Computed values

PBEsol predicts that LiNa2F4 (No. 227) has an E_form of -2.25 eV atom⁻¹.

mBEEF predicts that SrSiVBiO8 (P3) has an E_form of -2.21 eV atom⁻¹.

OFR2 gives VPd2Cu (No. 69) (remark: doubtful: it includes the strain energy of another functional's geometry) an E_form of -0.21 eV atom⁻¹.

HSE06+D3(BJ) gives PtSSe (No. 166) (R-3m atomic arrangement with 38% mixed pairs) (remark: doubtful: it includes the strain energy of another functional's geometry) an E_form of -0.45 eV atom⁻¹.

r2SCAN predicts that Mg4SSe2Te (No. 5) has an E_form of -1.39 eV atom⁻¹.

mBEEF gives Ir8Li3ZnGe4 (No. 139) (remark: doubtful: it includes the strain energy of another functional's geometry) an E_form of -0.28 eV atom⁻¹.

PBEsol predicts that Na2CdGeSe2Te2 (No. 42) has an E_form of -0.48 eV atom⁻¹.

r2SCAN+SOC gives Ti3Cu2AgS8 (R-3m) an E_form of -1.06 eV atom⁻¹.